Computed values

crystal & symmetry & case & theory & remark & result \\
\hline
PbZrO3 & Pbam & interstitial Mn, in the growth that favours it most, with chemical potentials relative to the elements of -1.7 eV for Mn & r²SCAN with HSE06 band edges & a lower state may be missing; not checked against measurements & formation energy at the VBM for charge state -2 11.45 eV; formation energy at the VBM for charge state -3 15.32 eV; formation energy at the VBM for charge state -4 18.59 eV; ΔH_f (E_F = E_VBM + E_g/2) 0.90 eV \\
Al7BN8 & Cm & Ru on Al's site, an ordered alloy, on the 4b site with 4 N neighbours at a mean 1.90 Å, in the growth that favours it most, with chemical potentials relative to the elements of 0 eV for Ru and -2.23 eV for Al & r²SCAN with HSE06 band edges & the host itself is unstable; the chemical potentials are unsure; an unsure finite-size correction; not checked against measurements & formation energy at the VBM for charge state +4 -0.63 eV; formation energy at the VBM for charge state +3 -0.95 eV; formation energy at the VBM for charge state -3 15.69 eV; formation energy at the VBM for charge state -4 20.84 eV; formation energy at the VBM for charge state -5 26.49 eV \\
Dy2O3 & Ia-3 & Ge on Dy's site, on the 8a site with 6 O neighbours at a mean 2.28 Å, in the growth that favours it most, with chemical potentials relative to the elements of 0 eV for Ge and -4.83 eV for Dy & r²SCAN with HSE06 band edges & the guest's 4f shell is frozen; not checked against measurements & formation energy at the VBM for charge state +1 -1.35 eV; formation energy at the VBM for charge state 0 2.82 eV; ΔH_f (E_F = E_VBM + E_g/2) 1.38 eV \\
wurtzite cadmium(II) selenide & P6_3mc & Bi(Se), growth conditions chosen to minimise the dopant's formation energy, chemical potentials of 0 eV (Bi) and -1.45 eV (Se) referenced to the elements & r²SCAN+rVV10 with HSE06 band edges & not checked against measurements & formation energy at the VBM for charge state +3 0.33 eV; formation energy at the VBM for charge state +2 0.71 eV; formation energy at the VBM for charge state +1 0.87 eV; formation energy at the VBM for charge state 0 1.45 eV; formation energy at the VBM for charge state -1 2.54 eV; ΔH_f (E_F = E_VBM + E_g/2) 1.45 eV \\
sellaite (magnesium difluoride) & - & Ir(Mg), chemical potentials referenced to the elemental phases & HSE06 & a hybrid suits this metal reservoir poorly; not checked against measurements & formation energy at the VBM for charge state -2 25.74 eV; formation energy at the VBM for charge state -3 35.13 eV \\
Al3InAs4 & P-43m & Ba(In), ordered phase of the alloy, optimal growth conditions for incorporation, chemical potentials of -2.64 eV (Ba) and -0.63 eV (In) relative to their elemental references & r²SCAN with HSE06 band edges & the defect may not keep this charge in a larger cell; not checked against measurements & formation energy at the VBM for charge state +3 3.73 eV \\
cubic lanthanum sesquioxide & - & Ag(La), 24d Wyckoff site, 6 O neighbors at an average of 2.45 Å, most favourable growth conditions, Δμ_Ag = 0 eV and Δμ_La = -7.53 eV relative to the elemental phases & r²SCAN with HSE06 band edges & not checked against measurements & formation energy at the VBM for charge state +3 -0.41 eV; formation energy at the VBM for charge state +1 1.97 eV; formation energy at the VBM for charge state 0 2.69 eV; formation energy at the VBM for charge state -1 4.42 eV; formation energy at the VBM for charge state -2 6.32 eV; formation energy at the VBM for charge state -3 11.05 eV \\
AlGa7As8 & F-43m & Ge(As), site 16e of an ordered alloy, 4 Ga neighbours, ⟨d⟩ = 2.46 Å, most favourable growth regime, elemental-referenced chemical potentials of 0 eV (Ge) and -0.9 eV (As) & r²SCAN with HSE06 band edges & not checked against measurements & formation energy at the VBM for charge state -1 0.90 eV; ΔH_f (E_F = E_VBM + E_g/2) 0.16 eV \\
3R-moly disulfide & R3m & vanadium-on-Mo substitution, growth conditions chosen to minimise the dopant's formation energy, chemical potentials of -3.09 eV (V) and -2.86 eV (Mo) referenced to the elements & r²SCAN+rVV10 with HSE06 band edges & not checked against measurements & formation energy at the VBM for charge state -1 0.41 eV; ΔH_f (E_F = E_VBM + E_g/2) -0.30 eV \\
Ge4Se3S & P-1 & Sb(Ge), ordered alloy, site 2i, 1 × S + 2 × Se at ⟨d⟩ = 2.53 Å, defect-favouring growth conditions, Δμ(Sb) = 0 eV and Δμ(Ge) = 0 eV vs. the elements & r²SCAN+rVV10 with HSE06 band edges & not checked against measurements & formation energy at the VBM for charge state +1 -0.26 eV; formation energy at the VBM for charge state -1 1.95 eV; ΔH_f (E_F = E_VBM + E_g/2) 0.47 eV \\
Zn4SeS3 & P-43m & H on Se's site, an ordered alloy, in the growth that favours it most, with chemical potentials relative to the elements of -0.71 eV for H and -1.7 eV for Se & r²SCAN with HSE06 band edges & not checked against measurements & formation energy at the VBM for charge state +1 0.56 eV; formation energy at the VBM for charge state 0 3.17 eV; formation energy at the VBM for charge state -1 5.03 eV; formation energy at the VBM for charge state -2 8.76 eV; ΔH_f (E_F = E_VBM + E_g/2) 2.08 eV \\
Aurivillius-phase SrBi2Ta2O9 & Cmc21 & P on Bi's site, in the growth that favours it most, with chemical potentials relative to the elements of -3.95 eV for P and 0 eV for Bi & r²SCAN with HSE06 band edges & not checked against measurements & formation energy at the VBM for charge state +2 -2.24 eV; formation energy at the VBM for charge state +1 0.62 eV; formation energy at the VBM for charge state 0 3.45 eV; ΔH_f (E_F = E_VBM + E_g/2) 1.53 eV \\
Ge4SeS3 & P-1 & Te(Se), ordered phase of the alloy, optimal growth conditions for incorporation, chemical potentials of -0.13 eV (Te) and -0.48 eV (Se) relative to their elemental references & r²SCAN+rVV10 with HSE06 band edges & not checked against measurements & formation energy at the VBM for charge state 0 0.31 eV; ΔH_f (E_F = E_VBM + E_g/2) 0.31 eV \\
CuAu-I AlGaAs2 & - & Sr(Al), ordered phase of the alloy, optimal growth conditions for incorporation, chemical potentials of -2.57 eV (Sr) and -1.14 eV (Al) relative to their elemental references & r²SCAN with HSE06 band edges & not converged with the cell's size; not checked against measurements & formation energy at the VBM for charge state +1 3.14 eV; formation energy at the VBM for charge state 0 2.99 eV; formation energy at the VBM for charge state -1 3.70 eV; ΔH_f (E_F = E_VBM + E_g/2) 2.78 eV \\
Al3GaP4 & P-43m & Ge(Al), ordered phase of the alloy, optimal growth conditions for incorporation, chemical potentials of 0 eV (Ge) and -1.45 eV (Al) relative to their elemental references & r²SCAN with HSE06 band edges & not checked against measurements & formation energy at the VBM for charge state +1 -1.17 eV; ΔH_f (E_F = E_VBM + E_g/2) -0.01 eV \\
zircon (ZrSiO4) & - & N(O), growth conditions chosen to minimise the dopant's formation energy, chemical potentials of -1.03 eV (N) and -3.85 eV (O) referenced to the elements & r²SCAN with HSE06 band edges & not checked against measurements & formation energy at the VBM for charge state +3 -1.65 eV; formation energy at the VBM for charge state +2 0.31 eV; formation energy at the VBM for charge state +1 1.12 eV; formation energy at the VBM for charge state 0 2.50 eV; formation energy at the VBM for charge state -1 5.02 eV; ΔH_f (E_F = E_VBM + E_g/2) 1.80 eV \\